Computed values

cubic ordered CdTe0.75Se0.25 (P-43m) by HSE06 + SOC -> Seebeck coefficient S (undoped, DOS scattering, 600 K) -976 μV K⁻¹, Seebeck coefficient S (undoped, DOS scattering, 900 K) -650 μV K⁻¹
monoclinic CoP2 (P21/c) by HSE06 + SOC -> Seebeck coefficient S (undoped, DOS scattering, 600 K) 578 μV K⁻¹, Seebeck coefficient S (undoped, DOS scattering, 900 K) 353 μV K⁻¹